DFT results

Al1 Co1 Ru1 (P3m1), same cell size and shape as CoAgAl
functional: DFT (r2SCAN)
net magnetic moment μ: 0.7 Bohr magnetons per atom

Co4 Fe1 Zr1 (F-43m), -2.4% biaxial strain parallel to (001)
functional: DFT (PBEsol)
V/N: 12 A^3/atom

Al4GaNP4 (Imm2), +2% uniaxial strain along [001]
functional: DFT (r2SCAN)
hole conductivity effective mass (directional harmonic mean): 0.433 m_0
E_strained − E_unstrained: 2.213 meV per atom
uniaxial stress (tension positive): 2.003 GPa

Al1 Rh2 Ta1 (P4/mmm), uniaxially strained by -3% along [110]
functional: hybrid DFT (HSE06)
theoretical bandgap: 0.0 eV

Li1 Ni2 (Pnma), same cell size and shape as MgNi2
functional: r2SCAN+rVV10
net magnetic moment μ: 0.4 Bohr magnetons per atom

Ce3 La3 Mg1 Sn1 (P-4m2), +3% biaxial strain parallel to (110)
functional: DFT (PBEsol)
V/N: 30 A^3/atom

LuOI (P4/nmm)
functional: r2SCAN+D3(BJ)
compression modulus: 38 GPa

Fe1 V1 W1 (P4/nmm)
functional: TM
remark: doubtful
density of states within about 0.2 eV of the Fermi energy: 0.521 states/eV per atom
spin polarization near EF: 5.47 %
largest single-site spin moment (m_max): 2.149 μ_B